When NH2N adsorbed on Ru(10-11) is calculated with optB88-vdW//rev-vdW-DF2 (remark: the same calculation in rev-vdW-DF2 missed its lab check), the formation energy (against NH3(g) and H2(g)) is 0.44 eV.

We ran RPBE//rev-vdW-DF2 on BOC(CH$_3$)(CHC(CH$_3$)(O)) adsorbed on the Mo(110) surface (remark: the same calculation in rev-vdW-DF2 missed its lab check; some starts fell apart, so it may be short-lived) and found that its formation energy (against BH3(g), H2O(g), CH4(g) and H2(g)) is 4.25 eV.

When fluorine substituting for oxygen in amorphous InGaZnO$_4$ with a low density of 4.75 g/cm³ (O site, original bond lengths 1.83 Å (Ga), 2.10 Å (In), 2.21 Å (In), Fermi energy at the CBM, relative to ½F$_2$ and ½O$_2$) is calculated with r2SCAN (remark: a learned potential made the glass; not checked against measurements; one site in one model), the formation energy (charge +1) is -0.68 eV.

We ran rev-vdW-DF2 on CF$_3$ on the (211) surface of iridium (remark: this method missed its lab check) and found that its formation energy (against HF(g), CH4(g) and H2(g)) is 1.73 eV.